Calculated properties

clean (100) surface of ZrN, etch step SF6(g) → 2 F (each on 1 Zr) + SF4 (on 1 Zr), where the SF4 is held only through its F, with no bond from its S to the surface (SF6 breaking its S-F bond), 1.36 nm² cell | rev-vdW-DF2//r²SCAN+rVV10 (remark: not checked against measurements; its electronic state is in doubt) | ΔE from the separated reactants to the product -7.02 eV
gas-phase reaction V(OMe)4 + NH3 → V(NH2)(OMe)3 + MeOH | transition-state theory on PBE0-D3(BJ) (remark: not checked against measurements; the barrier from the reactants' complex may be much higher) | log10 of the effective first-order rate constant in s⁻¹ for 100 Pa of coreactant at 200 °C -3.7 | log10 of the effective first-order rate constant in s⁻¹ for 100 Pa of coreactant at 300 °C -2.6 | log10 of the effective first-order rate constant in s⁻¹ for 100 Pa of coreactant at 400 °C -1.8
α-cristobalite SiO2(101) with 4.9 single silanols per nm², etch step (*O)3SiBr + HF(g) + H2O(g) → (*O)2SiBrF + *OH + H2O(g) (HF breaking the Si-O back bond, with H2O as the proton's relay), 1.63 nm² cell | HSE06-D3(BJ)//r²SCAN+rVV10 (remark: r2SCAN+rVV10 missed its lab check on barriers; a better way to the gas may need less) | overall Ea (max. rise from any state to a later one, incl. desorption) 2.02 eV
InGaZnO4 (No. 10), Li-Zn pair (Li_Zn–Zn_Ga), with its cations ordered, in its lowest form at each charge | DFT (r2SCAN) (remark: not checked against measurements) | Ω_rel for q = -1 with EF at the valence-band maximum 0.1 Å3 | relaxation volume of the defect with charge -1, electron chemical potential at the CBM -3.0 Å3
Co-for-Cu substitution at the (112)[1-10] symmetric tilt grain boundary in the θ phase CuAl2, one solute atom per 0.83 nm² | DFT (r2SCAN) (remark: not checked against measurements) | lowest segregation energy, referenced to a substitutional site in bulk CuAl2 (negative values favour segregation) -0.54 eV
amorphous InGaZnO_x (In/Ga/Zn molar ratio 1/1/4), metal atom (of those within 4 Å) whose 1s level changes most at an O vacancy (charge +2) | HSE06 on r²SCAN geometries (remark: such values missed their lab check, which had only other elements; a learned potential made the glass; some sites include a lasting rearrangement of the glass) | average absolute ¹¹⁵In quadrupole coupling constant C_Q over 4 sites occupied by In 274 MHz | lowest absolute value of C_Q(¹¹⁵In) across 4 sites occupied by indium 197 MHz | unsigned quadrupolar coupling C_Q of the ¹¹⁵In nucleus, greatest value among 4 sites where the species is In 350 MHz | 1σ variation over 4 In sites in the unsigned ¹¹⁵In NMR quadrupolar coupling C_Q 76 MHz
SiO2/Si(001) (model 2), O atom (bonded to 3 Si at 1.77 to 1.80 Å; 1.8 Å from the defect's centre; 0.1 Å into the amorphous SiO2 from the interface) at a Si dangling bond (backed by three O) (charge +1; 1.5 Å into the amorphous SiO2 from the interface) in a stack | r²SCAN ΔSCF on HSE06 geometries (remark: atoms' shifts narrowly missed their lab check; one small model of the interface) | O 1s binding energy shift relative to the average inside the defect-free amorphous SiO2 1.24 eV
single Au atom on S-deficient freestanding monolayer 1T-TiS2, with a closest pair of S atoms removed from the top and bottom surfaces | rev-vdW-DF2 on r²SCAN+rVV10 geometries (remark: the same calculation in r2SCAN+rVV10 missed its lab check; the empty opening is metastable) | adsorption energy at the most stable site, relative to the isolated atom (positive = bound) 3.36 eV | relative energy of the permeation transition state (reference: isolated atom) -2.08 eV | most favorable site energy, adatom on the perfect sheet as reference -1.69 eV | transition-state energy of through-layer migration, adatom on the pristine layer as reference -0.40 eV
amorphous HfO2 film surface with an areal OH density of 6.7/nm², reaction MoO2Cl2 → MoO2Cl* + Cl* at a full inhibitor layer of acetylacetone (enol) (bound by Hacac + OH* → C5H7O2* + H2O; 3.3 per nm²), less one molecule per cell,, 1.19 nm² cell | optB88-vdW//r²SCAN+rVV10 (remark: not checked against measurements; one patch of a glass that a learned potential made) | reaction energy from the separated reactants to the adsorbed products -1.19 eV
CH2CHCC adsorbed on Mo(110) | rev-vdW-DF2 | Bader charge on the adsorbate (net) -1.65 e | ΔΦ upon adsorption (1 adsorbate per 1.12 nm²) -0.29 eV | highest harmonic vibrational frequency of the adsorbate 3049 cm^-1
bare Rh(111), N atom (in C6H18N3Sn; bonded to 2 C and Sn, and to Rh of the surface; one of 2 alike) of reacted Sn(NMe2)4 (split into C6H18N3Sn (on Rh) and C2H6N (on Rh)), coverage 1.01 per nm² | r²SCAN ΔSCF on r²SCAN+rVV10 geometries (remark: not checked against measurements; other products may be lower) | N 1s binding energy shift with respect to N bound to 2 C and one Sn in gas-phase TDMASn after adding the work function of the adsorbate-free surface 0.09 eV | initial-state ΔBE of N 1s (reference: N bonded to 2 C and Sn in Sn(NMe2)4 vapor, work function of the adsorbate-free surface added) 2.53 eV | final-state (screening) part of the N 1s shift (relative to N bonded to 2 C and Sn in gaseous Sn(NMe2)4, after adding the adsorbate-free surface's work function) -2.44 eV
Ag at the Σ19 (331)[1-10] symmetric tilt grain boundary in fcc Cu, substituting for Cu, 3.59 solute atoms per nm² | r²SCAN + Landauer transport (remark: this method missed its lab check on pure metals' clean boundaries; may not be converged) | excess specific resistance relative to the clean boundary 0.058 fΩ m² | specific resistance 0.313 fΩ m² | mean probability of electron backscattering at the interface 26.6 % | Landauer–Büttiker conductance per unit area 0.8491 ×10¹⁵ S/m²